the gas-phase ligand exchange TiBr4 + Si2H6 → TiHBr3 + SiH3SiH2Br by r2SCAN-D4//ωB97X-D3(BJ) (remark: not checked against measurements) → activation enthalpy at 298 K (from separated reactants, singlet path) 114.0 kJ/mol
NiAl (Pm-3m), free-standing 0.74 nm thick (111) film, 9 atomic layers, both faces Al-terminated, with 7.1 H atoms/nm² adsorbed in an ordered layer on the top face by RPBE on rescaled r2SCAN geometries (remark: this method missed its lab check on elements' work functions) → work function (mean of the top and bottom faces) 4.11 eV
subsurface interstitial H under the ferromagnetic Ni(111) surface, 2.1 H atoms/nm², most stable site up to 2.15 Å deep by r2SCAN+rVV10 on rescaled rev-vdW-DF2 geometries (remark: the same calculation in rev-vdW-DF2 missed its lab check on pure metals) → absorption energy (H taken from gaseous ½ H2, negative if exothermic) 0.17 eV, energy relative to H on the surface 0.76 eV
the reaction CH3NCH* → CH3NC* + H* on Si/Ti-terminated C54-TiSi2(131) (axes a < b < c) by harmonic transition-state theory on r2SCAN+rVV10//rev-vdW-DF2 (remark: the same calculation in rev-vdW-DF2 missed its lab check on barriers) → log10 of the forward rate constant in s⁻¹ (200 °C) 6.4, log10 of the forward rate constant in s⁻¹ (300 °C) 7.8, log10 of the forward rate constant in s⁻¹ (400 °C) 8.7, log10 of the backward rate constant in s⁻¹ (300 °C, per site at unit coverages) 10.4
a Ga vacancy near the interface of pseudomorphic Al0.5Ga0.5N on GaN(0001), 6.0 Å into the Al0.5Ga0.5N from interface 2, the N face, (000-1), of GaN against Al0.5Ga0.5N, at a site bonded to 4 N by HISS (remark: one site in one model; the defect moves or rebonds away from this site; a broken-symmetry spin state; the same calculation in HSE06 missed its lab check) → effective correlation energy U (charge +2) -1.25 eV, effective correlation energy U (charge +1) 1.28 eV
diamond cubic Si (Fd-3m, No. 227), Au–B defect pair (Au_Si–B_Si), charge 0, spin 1, about C1 symmetry, nucleus: B with 3 Si at 2.05 to 2.06 Å and 1 Au at 2.27 Å, part of the defect and with the most spin by PBEsol on HSE06 geometries (remark: the ground state is unsure) → isotropic ¹¹B hyperfine coupling a 7.30 MHz, axial ¹¹B hyperfine coupling b (A∥ = a + 2b) 6.20 MHz, quadrupole coupling eQVzz/h of ¹¹B 0.73 MHz, net spin on the atom (in its Voronoi cell) 0.245 electrons
gas-phase reaction In(CF3)3 → In(CF3)2 + CF3 by a collision-limit estimate on PBE0-D3(BJ) (remark: not checked against measurements) → log10 of an upper bound on the high-pressure rate constant in s⁻¹ (200 °C) -5.8, log10 of an upper bound on the high-pressure rate constant in s⁻¹ (300 °C) -1.5, log10 of an upper bound on the high-pressure rate constant in s⁻¹ (400 °C) 1.5
reaction CF3NO(g) → CF2NO(g) + F(g), parent molecule: trifluoronitrosomethane by r2SCAN-D4//ωB97X-D3(BJ) (remark: not checked against measurements) → bond dissociation energy at 0 K 3.97 eV
Ga in place of one Mo atom 2.1 Å below the Mo(110) surface by RPBE on rescaled rev-vdW-DF2 geometries (remark: the same calculation in rev-vdW-DF2 missed its lab check on pure metals) → substitution energy (Ga taken from gaseous GaH3 minus 3/2 H2, Mo returned to solid Mo) -1.05 eV, segregation energy (from the like site 4.4 Å deep, negative if this site is favored) 0.17 eV
cubic diamond (C), H diffusing interstitially, path: the lowest for long-range travel, charge +1 by r²SCAN (remark: this method missed its lab check) → migration volume (positive if pressure raises the barrier) -1.1 Å³, slope of the migration barrier with tensile biaxial strain in the (001) plane 56 meV/%, slope of the migration barrier with tensile strain under uniaxial stress along [110] (minimum over orientations) 4 meV/%, slope of the migration barrier with tensile strain under uniaxial stress along [110] (maximum over orientations) 52 meV/%
4-atom tin nucleus on the surface of monolayer WSe2, most stable structure located, not reacted with the substrate by rev-vdW-DF2 (remark: the same calculation in r2SCAN+rVV10 missed its lab check; the program warned about an electronic state; a cluster changed between flat and heaped in this method; the flat form isn't level) → binding energy per atom against free atoms (positive if bound) 2.50 eV
bare NiSi (010) substrate (Pnma axes, b < a, c), surface Si atom (bonded to H, 4 Ni and Si; 0.1 Å above the adsorbate-free surface's top heavy atom) beside reacted H2S (split into SH (on Si) and H (on Si)), surface concentration Γ = 0.89 nm⁻² by r2SCAN ΔSCF on r2SCAN+rVV10 geometries (remark: its lab check passed, but had no case like this; the thin slab distorts; the surface is metastable, as it has a lower form; other products may be lower) → core-level Si 2p3/2 binding energy (from the Fermi level, calibrated to one measured line) 99.13 eV, core-level Si 2p3/2 binding-energy shift (relative to the substrate's own line) -0.44 eV, initial-state part of the Si 2p3/2 shift (relative to the substrate's own line) -0.54 eV, final-state (screening) part of the Si 2p3/2 shift (relative to the substrate's own line) 0.10 eV